Compound & Space group & observed & Method & Remark & Magnetic moment [μB per atom] \\
\hline
In$_{2}$AlP$_{3}$ & I$\bar{4}$m2 & - & HSE06 & - & 0.00 \\
Mn$_{3}$GeN & Pm$\bar{3}$m & Mn3GeN (T4 tetragonal, I4/mcm): saturation moment per atom 0.158 μB (approximate, extrapolated to 0 K and infinite field) & r2SCAN & - & 0.72 \\
Hf3Te2S4 & P-3m1 & - & r2SCAN+rVV10 & - & 0.00 \\
Fe$_{10}$Zn$_{3}$Al$_{3}$C$_{2}$ & Pmm2 & - & PBE & - & 0.77 \\
Np2Se4S & P21/m & - & r2SCAN & the magnetic order is undecided & 1.01 \\
NaAlSnO4 & P-6 & - & r2SCAN & - & 0.00 \\
RbCuZrS$_{3}$ & Cmcm & - & PBE & - & 0.00 \\
CsMn$_{3}$O$_{4}$ & P$\bar{6}$2c & - & r2SCAN+U & - & 0.50 \\